| Formula | Space group | System | Functional | Remark | Result |
|---|---|---|---|---|---|
| aluminium nitride (AlN) | - | B-B pair (BAl–BAl) | hybrid DFT (HSE06) | some electrons of B_Al–B_Al(-2) may be the host's own | net spin magnetic moment ms at defect charge -2 0 Bohr magnetons |
| wurtzite BeO | P63mc | vacancy of O next to interstitial H | hybrid DFT (HSE06) | the atom fills the vacancy | E_bind (energy cost of separating the pair) for Fermi energy at mid-gap 3.86 eV |
| LiZn(CO3)(OH) | Pmn21 | Er on Li's site | r²SCAN with HSE06 band edges | further charges may be stable | ZPL (h⁺ capture at q = +1) 4.18 eV; Franck-Condon shift dFC for capture of a hole by a center of charge +1 2.27 eV; average phonon energy for hole capture in charge state +1 101 meV; ΔEb (classical, nonradiative hole capture, q = +1) 0.40 eV; luminescence band maximum for radiative capture of a hole by the defect with charge +1 1.91 eV; 300 K emission peak width (FWHM) for capture of a VBM hole by the +1 charge state 1.15 eV |
| ruthenium metal (Ru) | - | dilute Pd dopant | DFT (r2SCAN) | it replaces Ru | enthalpy of solution from the pure element 0.65 eV; dissolution enthalpy under solute-saturated conditions 0.65 eV; ΔV on adding the solute 1.2 Å³ per solute atom; strongest solute–vacancy binding energy among neighboring sites 0.25 eV |
| half-Heusler SnPtZr (100) surface | - | top layer Pt, then ZrSn, from the bulk band edges | hybrid DFT (HSE06) | - | ionization potential (IP) 5.0 eV |
| huntite-type neodymium iron borate (10-11) surface | - | top layer O, then O and B and, on the other side, top layer O, then O and Fe | r²SCAN+U | - | mean specific surface energy 0.85 J/m2; ESS − EV (filled surface states) 0.71 eV; directionally averaged mean tensile surface stress f 2.2 N/m |
| Na3NiH5 | Cmcm | (111) surface, ending in Na over Na and 2 H, from the bulk band edges | hybrid DFT (HSE06) | - | electron affinity 1.4 eV |
| In3Mg (110) surface | Pm-3m, #221 | top layer a half layer of MgIn, then 2 In | DFT (r2SCAN) | - | specific surface energy 0.5 J/m2 |
| GaBi3S6 (110) surface | Cmc21, #36 | top layer S, then Bi, S and S, from the bulk band edges | hybrid DFT (HSE06) | - | electron affinity 4.3 eV |
| D03 Mg3La (100) surface | - | top layer a half layer of Mg, then LaMg | DFT (r2SCAN) | - | work function Φ 3.4 eV |
| Ir8Mn (301) surface | I4/mmm, #139 | top layer Ir8Mn, then Ir8Mn | DFT (r2SCAN) | - | site-projected magnetic moment of the outermost Ir atoms 0.20 Bohr magnetons; site-projected magnetic moment of the outermost Mn atoms 3.93 Bohr magnetons |
| indium(III) phosphide (InP) | - | vacancy-mediated S diffusion on the P sublattice, charge state 0 | DFT (r2SCAN) | this method missed its lab check | migration barrier in all three dimensions 2.12 eV |